Q: What does DFT (r2SCAN) give for rhombohedral MnRu3Si4 (R3)?
A: The largest atomic moment is 3.48 μB, the magnetisation is 0.35 T, the size of the spin polarisation at Fermi level is 17 % and the lead of parallel spins over the best other order is 4 meV per magnetic atom.